DFT results

When Cmm2 V2MoO8(010) on R-3m LaCuO2(01-12) is calculated with r²SCAN+rVV10 with HSE06 band edges, the ΔEv (film relative to the substrate) is -0.59 eV and the ΔEc (film relative to the substrate) is -2.46 eV.
We ran r²SCAN+rVV10 with HSE06 band edges on P213 ZrOS(110) on F-43m InSb(110) and found that its ΔEv (film relative to the substrate) is -2.22 eV and its ΔEc (film relative to the substrate) is 1.17 eV.
When GaAs(110)/Si(110), fit 3 is calculated with r²SCAN+rVV10 with HSE06 band edges (remark: this method missed its lab check), the ΔEv (film relative to the substrate) is 0.09 eV and the ΔEc (film relative to the substrate) is 0.28 eV. Measurements on the interface of Si with GaAs find a valence band offset of 0.05 eV (Si's edge is the higher, (110) face, amorphous Si on GaAs(110), photoemission) and a conduction band offset of 0.19 eV (in size, (110) face, amorphous Si on GaAs(110), photoemission).
When P-43m Cu3VSe4(110) on F-43m InSb(110) is calculated with r²SCAN+rVV10 with HSE06 band edges, the ΔEv (film relative to the substrate) is -0.42 eV and the ΔEc (film relative to the substrate) is 1.19 eV.
When WSe2(0001)/LiAlGe(110) is calculated with r²SCAN+rVV10 with HSE06 band edges, the ΔEv (film relative to the substrate) is -1.12 eV and the ΔEc (film relative to the substrate) is -0.03 eV.
We ran r²SCAN+rVV10 with HSE06 band edges on P-4m2 AlInAs2(112) [zincblende (110)] on Ia-3 Lu2O3(110) and found that its ΔEv (film relative to the substrate) is 2.39 eV and its ΔEc (film relative to the substrate) is -1.93 eV.
We ran r²SCAN+rVV10 with HSE06 band edges on ThCu2P2(0001)/La2Si2O7(001) and found that its ΔEv (film relative to the substrate) is 3.35 eV and its ΔEc (film relative to the substrate) is -3.25 eV.
When AlN(10-10)/NaI(100) is calculated with r²SCAN+rVV10 with HSE06 band edges, the ΔEv (film relative to the substrate) is -0.01 eV and the ΔEc (film relative to the substrate) is 1.17 eV.